First-principles data

* orthorhombic LiAlZrO4 (Imma): r2SCAN shear modulus μ 79 GPa, E 196 GPa